| crystal | symmetry | functional | computed bandgap [eV] |
|---|---|---|---|
| BiSbSTe2 | No. 160 | GW (G₀W₀@PBEsol) | 0.70 |